Computed values

- one F atom replacing one O atom in amorphous In-Ga-Zn oxide (In:Ga:Zn atomic ratio 1:1:2), at an O site originally bonded to Ga at 1.79 Å, Ga at 1.85 Å, Zn at 1.94 Å: DD-PBE0 (remark: a learned potential made the glass; not checked against measurements; one site in one model) reaction energy of filling the O vacancy (negative if favourable) (from ½F2, charge 0 when empty and +1 when filled, Fermi level at the conduction band minimum) -3.36 eV, reaction energy of filling the O vacancy (negative if favourable) (from ½F2, charge +2 when empty and +1 when filled, Fermi level at the conduction band minimum) -4.31 eV
- one F atom replacing one O atom in amorphous In-Ga-Zn oxide (In:Ga:Zn atomic ratio 1:3:6), at an O site originally bonded to Ga at 1.82 Å, Ga at 1.83 Å, Zn at 1.98 Å: HSE06 (remark: a learned potential made the glass; not checked against measurements; one site in one model) reaction energy of filling the O vacancy (negative if favourable) (from ½F2, charge 0 when empty and +1 when filled, Fermi level at the conduction band minimum) -3.56 eV, reaction energy of filling the O vacancy (negative if favourable) (from ½F2, charge +2 when empty and +1 when filled, Fermi level at the conduction band minimum) -4.96 eV
- Cl_O in a-InGaZnO4, at an O site originally bonded to Ga at 1.83 Å, Ga at 1.85 Å, Zn at 1.96 Å: DD-PBE0 (remark: a learned potential made the glass; not checked against measurements; one site in one model) reaction energy of filling the O vacancy (negative if favourable) (from ½Cl2, charge 0 when empty and +1 when filled, Fermi level at the conduction band minimum) -1.60 eV, reaction energy of filling the O vacancy (negative if favourable) (from ½Cl2, charge +2 when empty and +1 when filled, Fermi level at the conduction band minimum) -2.42 eV
- one N atom replacing one O atom in amorphous In-Ga-Zn oxide (In:Ga:Zn atomic ratio 2:1:1), at an O site originally bonded to Zn at 1.97 Å, In at 2.16 Å, In at 2.18 Å, In at 2.26 Å: HISS (remark: a learned potential made the glass; not checked against measurements, and a related check on crystals missed; one site in one model) reaction energy of filling the O vacancy (negative if favourable) (from ½N2, charge 0 when empty and -1 when filled, Fermi level at the conduction band minimum) -0.11 eV, reaction energy of filling the O vacancy (negative if favourable) (from ½N2, charge +2 when empty and -1 when filled, Fermi level at the conduction band minimum) -0.38 eV
- one F atom replacing one O atom in amorphous In-Ga-Zn oxide (In:Ga:Zn atomic ratio 3:1:2), at an O site originally bonded to In at 2.09 Å, In at 2.10 Å, In at 2.15 Å: HSE06 (relaxed in HSE06) (remark: a learned potential made the glass; not checked against measurements; one site in one model) reaction energy of filling the O vacancy (negative if favourable) (from ½F2, charge 0 when empty and +1 when filled, Fermi level at the conduction band minimum) -4.44 eV, reaction energy of filling the O vacancy (negative if favourable) (from ½F2, charge +2 when empty and +1 when filled, Fermi level at the conduction band minimum) -3.69 eV
- one N atom replacing one O atom in amorphous In-Ga-Zn oxide (In:Ga:Zn atomic ratio 4:1:1), mean over sites: HSE06 (remark: a learned potential made the glass; not checked against measurements, and a related check on crystals missed; the sites that gave a value needn't be typical) reaction energy of filling the O vacancy (negative if favourable) (from ½N2, charge +2 when empty and -1 when filled, Fermi level at the conduction band minimum) 1.75 eV
- fluorine substituting for oxygen in amorphous gallium zinc oxide with Ga:Zn = 1:5, at an O site originally bonded to Ga at 1.84 Å, Zn at 1.96 Å, Zn at 2.06 Å, Zn at 2.15 Å: HSE06 (relaxed in HSE06) (remark: a learned potential made the glass; not checked against measurements; one site in one model) reaction energy of filling the O vacancy (negative if favourable) (from ½F2, charge 0 when empty and +1 when filled, Fermi level at the conduction band minimum) -3.77 eV, reaction energy of filling the O vacancy (negative if favourable) (from ½F2, charge +2 when empty and +1 when filled, Fermi level at the conduction band minimum) -5.53 eV
- one Cl atom replacing one O atom in amorphous In-Ga-Zn oxide (In:Ga:Zn atomic ratio 1:4:1), at an O site originally bonded to Ga at 1.83 Å, Ga at 1.92 Å, Ga at 2.15 Å: HISS (remark: a learned potential made the glass; not checked against measurements; one site in one model) reaction energy of filling the O vacancy (negative if favourable) (from ½Cl2, charge 0 when empty and +1 when filled, Fermi level at the conduction band minimum) -1.32 eV, reaction energy of filling the O vacancy (negative if favourable) (from ½Cl2, charge +2 when empty and +1 when filled, Fermi level at the conduction band minimum) -2.40 eV